| formula | space group | system | method | result |
|---|---|---|---|---|
| (2 1 0) Rb₃BiSe₃ surface | P2₁3 | terminated by Bi over Rb | r²SCAN+rVV10 | change in distance of the outermost Bi atoms from the slab midplane on relaxation 0.32 Å |
| (1 0 1) Rb₂KNiF₆ surface | I4/mmm | terminated by a half layer of K over Rb | r²SCAN+U | change in distance of the outermost K atoms from the slab midplane on relaxation 0.05 Å |
| (10-10) Ca₂PdAl₃ surface | P6₃/mmc | terminated by Ca₂Al over 2 Al | r2SCAN | change in distance of the outermost Al atoms from the slab midplane on relaxation -0.04 Å; change in distance of the outermost Ca atoms from the slab midplane on relaxation 0.09 Å |
| (10-11) CaIr₃Si₇ surface | R-3c | terminated by a half layer of IrSi over Si | r2SCAN | change in distance of the outermost Si atoms from the slab midplane on relaxation -0.43 Å; change in distance of the outermost Ir atoms from the slab midplane on relaxation -0.25 Å |